DFT results

Calculations on HfZrN (Cmmm, #65) (under an applied pressure of 16 GPa) with DFT-LDA yield a total DOS at the Fermi energy of 0.493 states/eV per atom.
Calculations on MnCoNi6 (P4/mmm, #123) ((001) in-plane biaxial strain of -0.8%) with DFT (PBEsol) yield a total DOS at the Fermi energy of 1.110 states/eV per atom, a spin polarization near the Fermi level of -64.43 %, a max. atomic spin moment m_s of 3.134 μ_B, an energy relative to the unstrained structure of 1.520 meV atom⁻¹ and an average in-plane stress (tensile positive) of -2.467 GPa.
With r2SCAN meta-GGA, we obtain for Hg6PAs3 (R-3m, #166) a total DOS at the Fermi energy of 0.431 states/eV per atom.
Calculations on TlAuNAs (R3m, #160) (under an applied pressure of 3 GPa) with DFT (PBE) yield a total DOS at the Fermi energy of 0.487 states/eV per atom and an average Fermi velocity of 6.672 10⁵ m/s.